r²SCAN gives C15 LaRh$_{2}$ (111) (space group Fd$\bar{3}$m, no. 227) (outermost layer Rh, subsurface La) a work function φ of 2.92 eV.

r²SCAN predicts that La$_{3}$Ni$_{3}$Zn (010) (space group Cmcm, no. 63) (outermost layer 2 La, subsurface Ni) has a work function φ of 2.16 eV.

r²SCAN+rVV10 with HSE06 band edges gives a vacant bromine site (Va$_\text{Br}$) in C$_{15}$H$_{12}$Br$_{2}$N$_{2}$O$_{3}$ (space group Cc, no. 9) (site 4a at 0.09 0.27 0.56, in equilibrium with the phases into which the crystal would decompose) a formation energy ΔE$_{f}$ with the Fermi level at the center of the bandgap of 1.68 eV.

r²SCAN with HSE06 band edges predicts that interstitial Pd in Li2PdO2 (space group Immm) has a number of unpaired electrons per defect of charge +2 of 2, a number of unpaired electrons per defect of charge +1 of 1, a number of unpaired electrons per defect of charge 0 of 0.00 and a number of unpaired electrons per defect of charge -2 of 2.

r²SCAN predicts that Ba$_{3}$GeO$_{5}$ (100) (space group I4/mcm, no. 140) (outermost layer Ba, subsurface 2 O) has a surface energy σ of 0.80 J/m².

RPA+ on HSE06's orbitals gives hydrogen interstitial migration in ZnSe (zinc-blende, 1+ charge state) (remark: this method missed its lab check) a 3D migration barrier of 0.61 eV.

r²SCAN gives the (001) surface of Ca2Pd2In (space group C2/c) (ending in half a plane of In over Ca) a shift of the outer In atoms toward the vacuum, relative to the slab midplane of -0.09 angstrom.

r²SCAN+rVV10 with HSE06 band edges gives substitutional iron on the indium site (Fe$_\text{In}$) in CuPt-ordered In$_{2}$AsP (space group R3m, no. 160) (site 3a at 0 0 0.5) a number of unpaired electrons per defect of charge 0 of 5 and a number of unpaired electrons per defect of charge -1 of 4.

r²SCAN with HSE06 band edges gives Li on Zn's site in MgZnS2 (space group Pmc21) (in the growth that favours it most) a formation energy at the VBM for charge state +1 of 1.15 eV, a formation energy at the VBM for charge state 0 of 1.19 eV and a formation energy at the VBM for charge state -1 of 1.97 eV.

DD-RSH-CAM predicts that interstitial H in scheelite-type ScVO4 (space group I41/a) has a (+1/0) defect level above the top of the valence band of 2.35 eV and a (+1/0) defect level below the bottom of the conduction band of 2.56 eV.

r²SCAN+rVV10 gives a dilute Ir solute in 3R-NbSe$_{2}$ (remark: it replaces Nb; with a chemical potential of -2.66 eV for the replaced atom) an impurity solution energy relative to its pure element of -1.04 eV.

r²SCAN with HSE06 band edges predicts that a vacant germanium site (Va$_\text{Ge}$) in Ca$_{3}$Ge$_{4}$ (space group P6$_{3}$/m, no. 176) (site 12i at 0.09 0.35 0.1, in the growth that favours it most) (remark: further charges may be stable) has a formation energy at the VBM for charge state 0 of 1.17 eV.